Simulation summary

Q: What does PBEsol give for gamma''-NbNi3 (+1% uniaxial strain along [110], other dimensions held)?
A: The wavenumber of the lowest-lying optical phonon at the Brillouin zone centre (negative if imaginary) is 180.5 cm-1.

Task: estimate the r2SCAN+D3(BJ)-ATM result for Al2Se5 [#87] (+1% biaxial strain in the (001) plane, other dimensions held).
Answer: wavenumber of the lowest-lying optical phonon at the Brillouin zone centre (negative if imaginary) 96.25 cm-1, average ε_∞ 8.299, isotropically averaged refractive index n(λ → ∞) 2.881 and refractive index difference n_e − n_o -0.731

Q: What does PET-OMat-S (machine-learned potential) give for Cd3Hg2Se5 [R3m] (+0.5% biaxial strain in the (10-10) plane)?
A: The wavenumber of the lowest-lying optical phonon at the Brillouin zone centre (negative if imaginary) is 18.30 cm-1.

Q: What does PET-OMAD-S (machine-learned potential) give for TaAg2In [#216]?
A: The wavenumber of the lowest-lying optical phonon at the Brillouin zone centre (negative if imaginary) is 102.9 cm-1.

Task: estimate the HSE06 result for Ru3Ga [#225].
Answer: wavenumber of the lowest-lying optical phonon at the Brillouin zone centre (negative if imaginary) 138.5 cm-1

Q: What does r²SCAN give for Sc4SnC2Sb [#187]?
A: The wavenumber of the lowest-lying optical phonon at the Brillouin zone centre (negative if imaginary) is 61.29 cm-1.

Task: estimate the r²SCAN result for rhombohedral germanium(II) telluride (-0.5% biaxial strain in the (0001) plane).
Answer: wavenumber of the lowest-lying optical phonon at the Brillouin zone centre (negative if imaginary) 111.0 cm-1 and c-axis component of the lattice thermal conductivity tensor at 300 K 1.969 W/(m K)
Experiment gives GeTe (rhombohedral, R3m) a thermal conductivity of 8 W/(m K) (300 K, total, p-type with high carrier concentration).

Q: What does PET-MAD-S 1.6 (machine-learned potential) give for W6MoSn [Pm-3]?
A: The wavenumber of the lowest-lying optical phonon at the Brillouin zone centre (negative if imaginary) is 89.14 cm-1.

Task: estimate the r²SCAN result for HfO2 [P42/nmc] (+3.6% shear strain between [001] and [110]).
Answer: wavenumber of the lowest-lying optical phonon at the Brillouin zone centre (negative if imaginary) 70.93 cm-1

Q: What does HSE06 give for ThNF [R-3m] (+1.5% biaxial strain in the (0001) plane)?
A: The wavenumber of the lowest-lying optical phonon at the Brillouin zone centre (negative if imaginary) is 98.41 cm-1.

Task: estimate the HSE06 result for Li2GeMoN4 [#82] (-1% biaxial strain in the (001) plane).
Answer: wavenumber of the lowest-lying optical phonon at the Brillouin zone centre (negative if imaginary) 247.3 cm-1

Task: estimate the r²SCAN result for CdZn5SSe5 [#6].
Answer: wavenumber of the lowest-lying optical phonon at the Brillouin zone centre (negative if imaginary) 39.80 cm-1, average ε_∞ 6.289 and isotropically averaged refractive index n(λ → ∞) 2.508